Calculated properties

Formula  Space group  Functional  Remark  Formation enthalpy [eV per atom]
MnCo2  Fd-3m  GGA-PBEsol  -  0.1
Ti3Cu  P4/mmm  WC  doubtful: it includes the strain energy of another functional's geometry  -0.1
Sc3IrRuTl  I4/mmm  GGA-PBEsol  -  -0.7
ordered Cs0.5Rb0.5CaBi  P4mm  MACE-MPA-0 (machine-learned potential)  -  -0.7
HfNbPd4  Pmmm  LDA  doubtful: it includes the strain energy of another functional's geometry  -0.6
SrCu2  I41/amd  GGA-PBEsol  -  0.0
Ti4CoIrAl4  P-1  LDA  doubtful: it includes the strain energy of another functional's geometry  -0.5
ordered In0.8Al0.2As  I-4m2  GGA-PBEsol  -  -0.2